First-principles data

According to GGA-PBE, SrAl2TiO6 (Imm2) (at 3 GPa) has a unit-cell edge length a of 5.391 angstrom, a lattice parameter b of 7.401 angstrom, a length of lattice vector c of 5.125 angstrom, a density of 4.636 g/cm^3 and an average nearest-neighbor distance ⟨dNN⟩ of 1.921 angstrom.
At the GGA-PBEsol level, CoPtNi2Si4 (Pm) shows a mean atomic volume of 12.6 A^3/atom.
According to GFN1-xTB (tight binding), InGa5P6 (P3m1) has a mean atomic volume of 22.9 A^3/atom.
According to PET-OMat-S (machine-learned potential), ThIr (Cmcm) has a mean atomic volume of 23.7 A^3/atom.
At the r²SCAN level, ZrTi7N4 (Amm2) (ε_[001] = -3%, uniaxial) shows a mean atomic volume of 12.5 A^3/atom.
At the r²SCAN level, AlB2-type NbB2 (P6/mmm) (+2.4% biaxial strain in the (0001) plane) shows a mean atomic volume of 9.5 A^3/atom.
At the GGA-PBE level, gamma-tungsten trioxide (remark: doubtful) shows an orientationally averaged effective hole mass (harmonic average) of 1.633 m₀.
Experimentally, NiCl2 (R-3m) has a density of 3.55 g/cm³ (hexagonal, 298 K) and a = 3.478, c = 17.41 Å. According to rev-vdW-DF2, CdCl2-type nickel chloride has a density of 3.683 g/cm^3, an average nearest-neighbor distance ⟨dNN⟩ of 2.384 angstrom, a unit-cell edge length a of 3.450 angstrom, a length of lattice vector c of 17.00 angstrom and an average of the 6 shortest interatomic distances from the Ni site of 2.384 angstrom.